At the optB88-vdW//r²SCAN+rVV10 level, the reaction [C2H5O]* + Ru(dmbd)(CO)3 → [C2H5O]Ru(dmbd)(CO)2* + CO (Ru(dmbd)(CO)3 = tricarbonyl(2,3-dimethylbutadiene)ruthenium) at a full inhibitor layer of ethanol (bound by EtOH → C2H5O* + ½ H2; 5.7 per nm²) on bare Ru(0001) (1.57 nm² cell) (remark: not checked against measurements; other bonds change too; the separated products may be too high) shows an overall reaction energy, separated reactants to separated products of 1.22 eV.